First-principles data

r2SCAN+rVV10 run on P4/mmm PdHg(111) on Fm-3m CaO(100) (remark: this method failed a lab check: work of separation) finished: work of separation = 0.98 J/m²
r2SCAN+rVV10 with HSE06 band edges run on P42/ncm AuBr(001) on I4/mmm Ca4Sb2O(001) finished: valence offset (film less substrate) = -1.49 eV, conduction offset (film less substrate) = -0.35 eV
r2SCAN+rVV10 run on CdSnAs2(110)/WSe2(0001) finished: work of separation = 0.26 J/m², shortest distance across = 3.34 Å, interface dipole = 0.06 eV
r2SCAN+rVV10 with HSE06 band edges run on MnO(100) covered by CdZnTe2(001) [zincblende (100)] finished: valence offset (film less substrate) = 0.86 eV, conduction offset (film less substrate) = -0.62 eV
r2SCAN+rVV10 run on WB(001)/AgBr(100) finished: shortest distance across = 2.21 Å, interface dipole = -0.31 eV
r2SCAN+rVV10 run on Cd(0001)/NbGe2(0001) finished: work of separation = 1.63 J/m², shortest distance across = 2.95 Å, contact potential = -0.37 eV
r2SCAN+rVV10 with HSE06 band edges run on rhombohedral Ga2O3(01-12) covered by CaO2(001) finished: valence offset (film less substrate) = 1.42 eV, conduction offset (film less substrate) = 1.90 eV
r²SCAN run on P in place of Si at the interface of TiN(111) on 4H-SiC(0001), 3.05×10¹⁴ per cm² (remark: the cell has a built-in field; a lone dopant may differ; an idealized interface; this method failed its lab check on Si and Ge) finished: electron barrier = 0.41 eV, hole barrier = 2.19 eV